Calculated properties

[r2SCAN meta-GGA] orthorhombic Ga6AsSb5 (Pmm2): formation enthalpy = -0.3 eV per atom
[LAK] cubic BiSc3O (Pm-3m): density of states within about 0.2 eV of the Fermi energy = 1.139 states/eV per atom
[MS1] orthorhombic BiTl2SbO8 (Immm): calculated electronic band gap = 0.0 eV
[HSE06 hybrid DFT] blue gold (In2Au), shear strain of +1.8% between the [001] and [110] directions: calculated electronic band gap = 0.0 eV [experiment: unstrained In2Au (Fm-3m): band gap = 0 eV (a metal, no gap)]
[BLYP] monoclinic PtPdB (P2/m): density of states within about 0.2 eV of the Fermi energy = 0.260 states/eV per atom
[DFT (PBEsol)] Ti3Mn5Co3Zn (P3m1): formation enthalpy = -0.3 eV per atom
[TM] cubic ordered Zr0.75Ti0.25O2 (P-43m), under 2.5 GPa (remark: doubtful): me* = 2.76 m₀
[r2SCAN meta-GGA] LaPd4Si (Cmmm): R at 589 nm = 59.77 %, refractive index at 589 nm = 2.338, optical constant k at λ = 589 nm = 3.479, refractive index at 193 nm = 1.354, optical constant k at λ = 193 nm = 1.497
[r2SCAN+SOC] tetragonal RuCa2LiO6 (I4/m): net magnetic moment μ = 0.1 μB per atom
[r2SCAN meta-GGA] Ca3La6BC2Pb3 (C2/m): formation enthalpy = -0.5 eV per atom
[optB88-vdW] rhombohedral Sn2Rb2O3 (R-3m), shear strain of +2.4% between the [1-100] and [0001] directions: strain energy = 0.634 meV per atom, shear component of the stress tensor = 0.315 GPa
[PET-OMAD-S (machine-learned potential)] PtAuPb2 (Pmma): VRH shear modulus G = 17.50 GPa, Young's modulus E in the Hill approximation = 48.03 GPa, ΔE (vs. P-3m1 phase) = 5.40 meV per atom, VRH Poisson's ratio = 0.372, vL (polycrystal) = 2.429 km/s, polycrystalline transverse sound velocity = 1.096 km/s